Computed values

Task: estimate the r2SCAN meta-GGA result for trigonal Al2 Ga2 Sc1 Sr1 (space group P-3m1).
Answer: heat of formation -0.47 eV atom⁻¹

Task: estimate the r2SCAN meta-GGA result for Ta4NiGe (space group P4/mcc).
Answer: (ρλ)_max (worst transport axis) 29.2 ×10⁻¹⁶ Ω m²

Task: estimate the HSE06 hybrid DFT result for hexagonal promethium chloride (space group P63/mmc) (remark: 4f levels left out).
Answer: calculated electronic band gap 4.41 eV

Task: estimate the r2SCAN meta-GGA result for rhombohedral Ba3 Ir1 Mg1 O6 (space group R-3c).
Answer: NV (300 K) 8.1e+19 cm⁻³, energy separation to the next valence band of the same spin 0.12 eV and energy separation between the spin-up and spin-down valence-band maxima 0.21 eV